Calculated properties

Compound, Symmetry, System, Theory, EA [eV]
RhLiRbF6(11-20) surface, P312, 10.5-Å-thick slab, HSE06, 6.7